Within DFT (r2SCAN), Mg3Fe2O5 (space group P-1) is found to have a Weiss temperature θ_W of 83 K. Mobile holes (h⁺) in InS (space group P6_3/mmc) was studied in r2SCAN+SOC, where its Seebeck coefficient at 900 K and a carrier concentration of 1e+21 cm⁻³ equals 75 μV K⁻¹.